Simulation summary

[a mean-field microkinetic model on r2SCAN+rVV10//rev-vdW-DF2 (worse than guessing on published processes)] thermal ALD of Rh on Rh(111) using Rh(hfac)(CO)2 followed by SiH4, doses: 10 Pa for 2 s then 100 Pa for 10 s, with 5 s purges, hfac: hexafluoroacetylacetonate (remark: this model missed its lab check; the model has no sink for the precursor's carbon, so any that stays limits growth; the slab's lower magnetic state isn't used; no growth of Rh, with solid Si favoured; that may be false, as this functional puts deposition too far uphill): net growth per cycle (GPC) of Rh at 100 °C = 0.00 atoms/nm², net growth per cycle (GPC) of Rh at 200 °C = 0.00 atoms/nm², net growth per cycle (GPC) of Rh at 300 °C = 0.00 atoms/nm², net growth per cycle (GPC) of Rh at 400 °C = 0.00 atoms/nm²
[a mean-field microkinetic model on optB88-vdW//rev-vdW-DF2 (worse than guessing on published processes)] AB-type thermal ALD process (A = CpRh(CO)2, B = Si2H6) for RhSi on Si-terminated RhSi(011) in the MnP structure (lattice constants b < a < c), doses: 10 Pa for 2 s then 100 Pa for 10 s, with 5 s purges (remark: this model missed its lab check; the model has no sink for the precursor's carbon, so any that stays limits growth; self-limited growth, with solid SiC favoured): net growth per cycle (GPC) of Rh at 300 °C = 1.6 atoms/nm², net growth per cycle (GPC) of Si at 300 °C = 2.1 atoms/nm²